Within r²SCAN+rVV10, a C atom (bonded to 2 H, C and Ga; one of 3 alike) of intact adsorbed GaEt3 on amorphous Si3N4 with 4.3 NH2 and 4.3 NH per nm² (coverage 0.86 per nm²) (remark: one small patch, and a learned potential made the glass; the surface is metastable, as it has a lower form) is found to have an internuclear distance of the carbon-hydrogen bond of 1.10 Å, a length of the C–C bond of 1.53 Å, an internuclear distance of the carbon-gallium bond of 2.00 Å and a vertical position with respect to the top non-H surface atom prior to adsorption of 0.3 Å.

Within r²SCAN+rVV10, a C atom (in a molecule with no bond to the surface; bonded to 3 H and C; C-C 1.51 Å; one of 3 alike) of intact adsorbed Hf(NEtMe)4 on α-cristobalite SiO2(101) surface with 4.9 single silanol groups per nm² (surface coverage 0.61 nm⁻²) (remark: at best metastable, as a reacted form is lower) is found to have an internuclear distance of the carbon-hydrogen bond of 1.09 Å and a vertical position with respect to the top non-H surface atom prior to adsorption of 1.3 Å.

A C atom (bonded to H and 2 C) of gaseous propene (isolated molecule) was studied in r²SCAN+rVV10, where its internuclear distance of the carbon-hydrogen bond equals 1.09 Å, its smallest bond length d(C–C) equals 1.33 Å and its maximum bond distance r_max(C–C) equals 1.49 Å.

Within r²SCAN+rVV10, a C atom (bonded to 3 H and C; one of 3 alike) of intact adsorbed tBuOH on Ru(0001)-p(2×2)-O (θ = 1/4, hcp sites) (surface coverage 0.99 nm⁻²) is found to have an internuclear distance of the carbon-hydrogen bond of 1.09 Å, a length of the C–C bond of 1.52 Å and a vertical position with respect to the top non-H surface atom prior to adsorption of 2.7 Å.